{"compound": "YInSe₂", "space_group": "C2/c", "method": "DFT-PBEsol", "remark": "doubtful: it relaxed to a cell whose proportions differ from the given one's by over 8%", "density of states N(E) averaged over approximately EF ± 0.2 eV [states/eV per atom]": 0.368}
{"compound": "C2H4N2O2", "space_group": "P21/c", "system": "at 6 GPa", "method": "DFT (LDA)", "me* [m₀]": 1.13}